compound, space group, case, theory, remark, result
SrTiO3 in the cubic Pm-3m structure with 3.7% of the Sr atoms replaced by Y (6.2×10²⁰ cm⁻³), -, "periodic dopants in charge state q = 0, undoped lattice parameters from r2SCAN, w/o SOC", r²SCAN, not checked against measurements; forms that distort the whole host were lower, Fermi level above the conduction band edge 0.112 eV
"ZrO2 (monoclinic, (010) orientation) between TiN(001) electrode layers", -, Zr atom (bonded to 4 O at 2.02 to 2.17 Å and 1 N at 2.22 Å; 2.0 Å from the defect's centre; 2.3 Å into the monoclinic ZrO2(010) from the electrode's outer plane) at an O vacancy (2.0 Å into the monoclinic ZrO2(010) from the electrode's outer plane) in a stack, LAK ΔSCF on r²SCAN geometries, "atoms' shifts narrowly missed their lab check; one small model of the interface; the stack has a lower, rebuilt form; the stack's own moments are left out; without the defect, a final state screened by an electron from the metal, up to 1 eV under the poorly screened one; a final state screened by an electron from the metal, up to 1 eV under the poorly screened one", core-level Zr 3d binding-energy shift (relative to the same atom without the defect) -0.32 eV
Rh, "Fm-3m, #225", "unsupported (111) film with a thickness of 3.08 nm, made, 14 atomic layers thick, top surface covered by an ordered hydrogen overlayer at 8 atoms nm⁻², T = 300 K, current ∥ [1-21]", RPBE on rescaled r²SCAN geometries, not checked against measurements; functionals differ widely on its moments, ballistic conductance per width (Fermi level shifted by -0.2 eV) 69.0 G₀/nm; ballistic conductance per width (Fermi level shifted by -0.1 eV) 68.8 G₀/nm; ballistic conductance per width (Fermi level shifted by +0.1 eV) 66.2 G₀/nm; ballistic conductance per width (Fermi level shifted by +0.2 eV) 66.7 G₀/nm
a-Zn2SiO4, -, "reaction Si-O + H2 → Si-H + H-O of one molecule with one Si-O bond, for cleavage of one typical 1.68 Å bond between the Si under attack (bound to 4 O) and the departing O (bound to 1 Si and 3 Zn, at 87°, 108° and 108° to that bond)", r²SCAN+rVV10, a learned potential made the glass; reducing the cations instead may be far more favourable, calculated gap of the cell at Γ (in the product) 2.75 eV
zinc-blende CdTe, F-43m, "interstitial Te, net spin 1 μB at charge +1 and 0 μB at charge 0", r²SCAN, this method missed its lab check, transition level above valence band (+1/0) 0.15 eV; transition level below conduction band (+1/0) 1.02 eV
Pb-substituted perovskite SrTiO3 (6 Pb on Sr sites per 8 formula units), -, "stress-free P4mm structure, one SQS configuration", r²SCAN+rVV10, not checked against measurements, largest displacement of O from its ideal site 0.06 Å
interstitial H near the interface of amorphous Al2O3 on SnO(001), -, "d = 4.9 Å from interface 2 into a-Al2O3, bonding: 1 O (q = +1), 2 Al (q = -1)", HSE06+D3(BJ), one site in one model; its depth differs with its charge; this method missed its lab check, effective correlation energy U (charge 0) -2.75 eV
the reaction Ru(C6H6)(chd)* → Ru(cyclo[CCHCHCHCHCH])(chd)* + H* on Ru(10-15), -, "chd: 1,3-cyclohexadiene", harmonic transition-state theory on r²SCAN+rVV10//rev-vdW-DF2, "the same calculation in rev-vdW-DF2 missed its lab check on barriers; an adsorbate's ring lies on the surface, and has nearly left its metal", "log10 of the forward rate constant in s⁻¹ (200 °C) 11.6; log10 of the forward rate constant in s⁻¹ (300 °C) 11.9; log10 of the forward rate constant in s⁻¹ (400 °C) 12.1; log10 of the backward rate constant in s⁻¹ (300 °C, per site at unit coverages) -7.0"
the reaction Al(N(CH3)2)2Cl* → Al(N(CH3)2)Cl* + N(CH3)2* on Al-terminated NiAl(100), -, -, harmonic transition-state theory on RPBE//rev-vdW-DF2, -, "log10 of the forward rate constant in s⁻¹ (200 °C) 6.2; log10 of the forward rate constant in s⁻¹ (300 °C) 7.5; log10 of the forward rate constant in s⁻¹ (400 °C) 8.4; log10 of the backward rate constant in s⁻¹ (300 °C, per site at unit coverages) 5.0; log10 of the reaction probability per collision from the gas (300 °C) 0.0"
gaseous GeMe3(vinyl), -, name: trimethyl(vinyl)germane, binary-encounter-Bethe (BEB) theory on Hartree-Fock orbitals with an ωB97M-V threshold, this method missed its lab check, peak total electron-impact ionization cross section 17.0 Å²
beta-Si3N4, "P6_3/m, #176", "Mg substitutional on Si paired with a C substitutional on N (MgSi–CN), charge 0, spin 1/2, on the N site with 3 Si at a mean 1.73 Å, about C1 symmetry, nucleus: Mg with 3 N at 1.90 to 1.92 Å and 1 C at 2.27 Å, part of the defect, 2.27 Å from the atom with the most spin", DD-PBE0 on HSE06 geometries, -, quadrupole coupling eQVzz/h of ²⁵Mg 23.9 MHz; net spin on the atom (in its Voronoi cell) 0.054 electrons
clean monoclinic HfO2(001) surface, -, "surface Hf atom (bonded to 6 O; 0.8 Å below the adsorbate-free surface's top heavy atom) beside intact adsorbed HCOOH, surface coverage 0.95 nm⁻²", HSE06 ΔSCF on r²SCAN+rVV10 geometries, "its lab check passed, but had no case like this; the surface is metastable, as it has a lower form; its calibration, in a metal, may not carry over; at best metastable, as a reacted form is lower; a bond of the surface opens; less sure for a transition metal in a compound", "core-level Hf 4f7/2 binding energy (from the vacuum level of the adsorbate-free surface, calibrated to one measured line) 22.29 eV"
bare wurtzite ZnO(10-10) surface, -, "surface Zn atom (bonded to 3 O, and to C of the adsorbate; 0.3 Å above the adsorbate-free surface's top heavy atom) beside the adsorbed product of the step InMe3 → InMe2* + Me*, surface coverage 0.75 nm⁻²", r²SCAN ΔSCF on r²SCAN+rVV10 geometries, "its lab check passed, but had no case like this; its calibration, in a metal, may not carry over; the product may have lower forms", "core-level Zn 2p3/2 binding energy (from the vacuum level of the adsorbate-free surface, calibrated to one measured line) 1025.83 eV"
"Si(110), with one H on each top Si atom", -, "one impact of a neutral 25 eV Ar atom, incident along the normal, on a line that passes 1.30 Å from H 1.2 Å above the top and 1.31 Å from Si at the top, slab at 0 K", r²SCAN molecular dynamics, "not checked against measurements; one trajectory, not a mean", "number of the slab's bonds left broken (between the atoms that remain, after relaxing) 2; number of new bonds in the slab (between the atoms that remain, after relaxing) 5"
AlI3* on Al3Ta(110) (Al-terminated) with 17.9 Ta per nm² pre-adsorbed, -, slab area 1.4 × 10⁻¹⁴ cm² per cell, rev-vdW-DF2, an adsorbed state may be short-lived; it may split as it lands, shortest bond from adsorbate Al to surface Ta 2.76 Å; shortest bond from adsorbate I to surface Ta 2.88 Å; longest Al-I bond length within the adsorbate 2.80 Å
"elementary step SiH2I2(ads) → SiHI2(ads) + H(ads) on CsCl-structured RuSi(110) terminated by both Ru and Si, at a trimethylenemethane precoverage of 2.1 nm⁻²", -, "0.97 nm² cell, tmm: trimethylenemethane", RPBE//rev-vdW-DF2, "not checked against measurements; the surface itself rearranges; the layer rearranges into a higher form than its reference, and a lower one may exist; it may split as it lands", reaction energy (each species adsorbed separately) -1.11 eV
amorphous In-Ga-Zn oxide (In:Ga:Zn = 5:1:6), -, "O atom (neighbours Ga at 1.97 Å (which has 5 O), Zn at 2.01 Å (4 O), In at 2.19 Å (4 O), In at 2.27 Å (4 O); 2.77 Å from the defect) at an O vacancy with one H 3.5 Å away (charge 0; as H on metal; the missing O was bonded to 3 In; the metals nearest to the vacant site are In at 2.0 Å, In at 2.3 Å, In at 2.5 Å, In at 2.8 Å and Zn at 3.4 Å)", LAK on r²SCAN geometries, not checked against measurements; a learned potential made the glass; it may ionize in a larger cell; this form is never the stable one in HSE06, isotropic ¹⁷O hyperfine coupling -60.1 MHz; principal ¹⁷O hyperfine value (smallest in size) -48.8 MHz; principal ¹⁷O hyperfine value (middle in size) -49.3 MHz; principal ¹⁷O hyperfine value (largest in size) -82.3 MHz
amorphous In-Ga oxide (In:Ga = 2:1), -, "O atom (neighbours In at 2.07 Å (which has 7 O), In at 2.20 Å (6 O), In at 2.22 Å (6 O), In at 2.44 Å (6 O)), defect-free, quenched sample 8, 1 eV broadening, energy scale calibrated to ZnO's measured peak", r²SCAN with half a core hole, not checked against measurements; a learned potential made the glass, peak cross-section of the O K-edge absorption (1st of 3 peaks) 1.00 Mb; peak cross-section of the O K-edge absorption (2nd of 3 peaks) 0.83 Mb; peak cross-section of the O K-edge absorption (3rd of 3 peaks) 1.03 Mb
Al(CH3CH(CH2)CH3)Cl adsorbed on Al/Cu-terminated θ-CuAl2(101), -, -, r²SCAN+rVV10//rev-vdW-DF2, the same calculation in rev-vdW-DF2 missed its lab check, "formation energy (against Al(s), CH4(g), HCl(g) and H2(g)) 0.62 eV"
OsAl, "Pm-3m, #221", "Y substitutional on Os (YOs), chemical potentials bounded by the elemental phases or spontaneous vacancy formation, competing compounds not considered", PBEsol on r²SCAN geometries, not checked against measurements, "solution energy (Os-rich, Y from bulk Y) 1.30 eV; solution energy (Al-rich, Y from bulk Y) 0.59 eV"
aqueous [Rh(NH3)3(H2O)3]³⁺, -, "octahedral, singlet", ωB97M-V/SMD//B3LYP-D4 with 12 explicit outer waters, -, total intrinsic atomic orbital charge on the outer waters 0.60 e
"SiHI2 on CO-covered, Si-terminated Mo3Si(110) (CO coverage 3.0 nm⁻²)", -, slab area 1.35 × 10⁻¹⁴ cm² per cell, RPBE//rev-vdW-DF2, the same calculation in rev-vdW-DF2 missed its lab check on clean surfaces; an adsorbed state may be short-lived, change in adsorption energy from the clean surface (positive if weaker) 0.07 eV
solute Si(OH)3-SiF3 in liquid H2O, -, "dash indicates the target bond, before onset of attack", ωB97M-V/SMD//B3LYP-D4, -, Si-Si Wiberg bond order (bond to the leaving group) 0.81; intrinsic atomic orbital charge on the central Si 1.54 e; intrinsic atomic orbital charge on the leaving Si 1.60 e; HOMO energy -11.007 eV; LUMO energy (may be a diffuse state) 0.698 eV
diffusion of Mg along the Σ3 (111) symmetric tilt grain boundary with a [1-10] tilt axis in bcc Mo, -, -, r²SCAN, this method missed its lab check, energy of the substitutional Mg above the most stable state of Mg there 0.00 eV; energy of the pair of substitutional Mg and a vacancy on Mo sites above the most stable state of Mg there 0.98 eV; energy of the Mg interstitial or interstitialcy above the most stable state of Mg there 1.03 eV
a-InGaZnO (In:Ga:Zn = 2:3:1), -, "O atom (of a hydroxyl; neighbours Ga at 1.86 Å (which has 4 O), In at 2.11 Å (6 O); H at 1.023 Å; 1.02 Å from the defect) at interstitial H (charge +1; as a hydroxyl; nearest metals Ga at 2.3 Å, In at 2.6 Å, In at 2.7 Å, In at 2.9 Å and In at 2.9 Å)", HSE06 ΔSCF on r²SCAN geometries, "a learned potential made the glass; without the cell's charged background, about 0.2 eV higher per unit of positive charge", core-level O 1s binding-energy shift (relative to its element's mean in the defect-free film) 0.89 eV
a-GaZnO (Ga:Zn = 1:1), -, "Zn atom (bonded to 4 O; 2.88 Å from the defect) at an O vacancy holding one H (charge +1; as H on metal; the missing O was bonded to 3 Ga; nearest metals Ga at 1.9 Å, Ga at 2.4 Å, Ga at 2.8 Å, Zn at 2.9 Å and Zn at 3.4 Å)", LAK on r²SCAN geometries, such values missed their lab check; a learned potential made the glass, quadrupole coupling C_Q of ⁶⁷Zn 13.6 MHz
α-cristobalite SiO2(101) with 4.9 single silanols per nm², -, "Te atom (in C3H9ClSbSiTe; bonded to Si and Sb) of the adsorbed product of the step O-SbCl2* + Te(SiMe3)2 → O-SbCl(Te(SiMe3))* + SiMe3Cl (earlier: SbCl3 binds at O-H and loses Cl as HCl), coverage 0.61 per nm²", r²SCAN on r²SCAN+rVV10 geometries, the product may have lower forms, Bader charge of Te (ground state) -0.70 e
H-terminated Ge(001)-(2×1) except at the reaction site, -, "reaction PH2* + H* → PH* + H2(g) (elimination from an adsorbed fragment; the group's H leaves with the other site's H) at neighbouring atoms of two dimers in one row (Ge-PH2 and Ge-H), slab model with a 2.56 nm² lateral cell", HSE06-D3(BJ)//r²SCAN+rVV10, not checked against measurements; a spin crossing wasn't calculated, activation barrier 2.12 eV
NbSi2, "P6_222, #180", Sc substitutional on Si (ScSi), RPBE on r²SCAN geometries, not checked against measurements, solution energy (against bulk Sc and bulk Si) 1.32 eV
IrSi, "Pnma, #62", "interstitial P diffusion, P on the Si site with that atom kicked out in the ground state, along the fastest diffusion direction, [010], PH3 and H2 at 1 bar each, assuming a dilute solution and no compound formation", RPBE + harmonic transition-state theory on rescaled r²SCAN geometries and vibrations, "not checked against measurements; the lowest interstitial has a host atom off its site, which may take a high barrier to reach; in the undisturbed crystal it would dissolve less, bind to vacancies more strongly and perhaps move faster; one saddle of the network is mostly a move of host atoms, with an assumed prefactor; one hop wasn't confirmed by a DFT saddle, so a barrier may be higher", log10 of the permeability in atoms/(m s) (100 °C) -19.7; log10 of the permeability in atoms/(m s) (400 °C) -0.8; log10 of the permeability in atoms/(m s) (800 °C) 8.0
Al2O3 in its bulk form, R-3c, etch reaction 1/2 Al2O3(s) + 3 HCl(g) + N2H4(g) → AlCl3(N2H4)(g) + 1.5 H2O(g), ωB97M-V//r²SCAN+rVV10, only r2SCAN+rVV10 has a lab check's verdict, overall reaction energy per atom removed -0.14 eV
first transition state in the aqueous cleavage of the Si-O bond of Si(CF3)(OH)2-OSiH3 (a cluster model of a low-k film or a silane's monolayer) by F⁻, -, "3 further explicit waters, etchant at 1 mol/L, associative path; at this point: Si-F forms", B3LYP-D4/C-PCM, -, Si-O distance (bond to the leaving group) 1.631 Å; magnitude of the imaginary frequency 120 cm-1; Si-F distance (forming bond) 2.412 Å; angle between the forming bond and the bond to the leaving group 78 degrees